Calculated properties

[DFT (r2SCAN)] interstitial H near the interface of amorphous HfO2 on amorphous In2O3, 3.4 Å into the amorphous HfO2 from interface 1, bonded to 1 O at charge +1, bonded to 2 Hf at charge -1 (remark: one site in one model; shallow levels aren't counted; its depth differs with its charge): stable charge state across the a-In2O3 band gap = 1 e